Simulation summary

According to mBEEF, a substitutional sulfur impurity at the tellurium site (site 4 of 5) in monoclinic Sn3Ge4Se2Te5 in No. 8 (6.67% S doping) has a calculated largest gap near E_F of 0.221 eV and a calculated electronic gap between occupied and empty levels of 0.221 eV.

According to optB86b-vdW, a substitutional zirconium impurity at the ruthenium site in hexagonal Ru2B3 in No. 194 (1 in every 16 substituted) has an average DOS within approximately ±0.4 eV of the Fermi level of 0.241 states/eV per atom.

At the HSE06 level, a substitutional platinum impurity at the iron site in tetragonal Fe2YSiP in No. 107 (1 in every 10 substituted) (remark: doubtful: it includes the strain energy of another functional's geometry) shows a substitution energy E_sub of -2.24 eV.

According to PBEsol+DMFT, the (110) facet of tetragonal NiIrO4 in No. 109 (d_slab = 4.4 Å) has a max. long-lived d moment (PM state) of 0.536 μ_B, a maximum short-time (τ = 0) d-shell moment of 1.415 μ_B and an effective mass enhancement of 1.319.

At the PBEsol level, Ge substituting for Ir in Nb3Ir in Pm-3n (1 in 8) shows a substitution energy E_sub of 0.35 eV.

According to r2SCAN+D3(BJ)-ATM, neutral antisite zirconium on the titanium sublattice in tetragonal Ti2Zr3N5 in No. 139 (50-atom host supercell, chemical potentials taken from the elemental phases) (remark: doubtful: it includes the strain energy of another functional's geometry) has an E_f of -0.31 eV.

At the PBEsol level, tetragonal MoRb2Cl4Br2 in No. 139 shows an E_form of -1.41 eV/atom.

According to PBEsol, In5P3As2 in R-3m has an E_form of -0.04 eV/atom.

According to PBEsol, the (11-20) surface of HfPd4Al3 in R-3m (6.6 Å film) has a workfunction of 4.49 eV.

According to PET-OMat-S (machine-learned potential), hexagonal Ni3Sc2Si in No. 194 has a lowest optical-branch frequency at the BZ center (negative for an imaginary mode) of 107.7 1/cm.

According to r2SCAN, the (100) surface of BaRuIrAs2 in I-4m2 (6.1 Å film) has a workfunction of 3.87 eV.

According to HSE06, As substituting for S (site 1 of 7) in Mg2Zn6S7Se in Pm (1 in 14) (remark: doubtful: the moment doesn't fit the electron count, so bands are partly filled on this k-mesh) has a calculated largest gap near E_F of 1.556 eV, a calculated electronic gap between occupied and empty levels of 0.000 eV, a total magnetic moment per cell of 0.500 μ_B and a largest local spin magnetic moment μ_spin of 0.177 μ_B.

At the r2SCAN level, monoclinic In2PtCa8 in No. 12 shows a cell length a of 18.71 Å, a b of 5.427 Å, a unit-cell edge length c of 7.212 Å, a density of 3.567 g/cc, a ⟨d_NN⟩ of 3.091 Å and a cell angle beta (conventional cell) of 108.6 °.

At the HSE06 level, tetragonal Al5RhY in No. 123 (remark: doubtful) shows an average DOS within approximately ±0.4 eV of the Fermi level of 0.199 states/eV per atom.

At the HSE06+D3(BJ) level, monoclinic GaIn7S8 in No. 8 shows a calculated VBM–CBM gap of 1.54 eV.

At the HSE06 level, hexagonal ScS in No. 194 (remark: doubtful: it includes the strain energy of another functional's geometry) shows an E_form of -2.00 eV/atom. In experiments on ScS (NaCl type, Fm-3m), the formation enthalpy is -413 kJ/mol (298 K).